DFT results

Compound  Method  Volume added by the dopant [Å³]  Energy left once the dopant is taken out [eV]  Volume change left once the dopant is taken out, in size [Å³]
As-doped a-Ti0.50Si0.50/Si contact (wide sample 9, dopant on Si site 2 in plane 1, coordination: 1 Ti + 4 Si)  r2SCAN meta-GGA  -0.961  0.00083  0.027
substitutional P on Si site 1 (1 Ti, 1 Ge and 2 Si neighbors) in plane 1 of the amorphous Ti0.50(Si,Ge)0.50/Si0.5Ge0.5 interface (sample 3)  r2SCAN meta-GGA  7.18  -0.0010  1.0